MgPd6PbB (#216); PBEsol, Reuss's bound at 300 K; PBEsol-calculated K_Reuss at 300 K 149.2 GPa
Ti2ReB2 (#127); PBEsol, Reuss's bound at 300 K; PBEsol-calculated K_Reuss at 300 K 258 GPa
Y2PaNH4 (#160); PBEsol, Reuss's bound at 300 K; PBEsol-calculated K_Reuss at 300 K 110 GPa
CaSeO2 (#1); PBEsol, Reuss's bound at 300 K; PBEsol-calculated K_Reuss at 300 K 29 GPa
Cu2HgIn3 (#51); PBEsol, Reuss's bound at 300 K; PBEsol-calculated K_Reuss at 300 K 65.7 GPa
BaTb2MgO5 (#71); PBEsol, Reuss's bound at 300 K; PBEsol-calculated K_Reuss at 300 K 128.6 GPa
YPdP (#194); PBEsol, Reuss's bound at 300 K; PBEsol-calculated K_Reuss at 300 K 115.2 GPa
La3HfSb5 (P63/mcm); PBEsol, Reuss's bound at 300 K; PBEsol-calculated K_Reuss at 300 K 65.5 GPa
RbOH (Cmc21); PBEsol, Reuss's bound at 300 K; PBEsol-calculated K_Reuss at 300 K 21 GPa
TmSb (Fm-3m); PBEsol, Reuss's bound at 300 K; PBEsol-calculated K_Reuss at 300 K 66 GPa
Sr3Mg3CuHg2 (#189); PBEsol, Reuss's bound at 300 K; PBEsol-calculated K_Reuss at 300 K 32.1 GPa
NbB2 (#141); PBEsol, Reuss's bound at 300 K; PBEsol-calculated K_Reuss at 300 K 293 GPa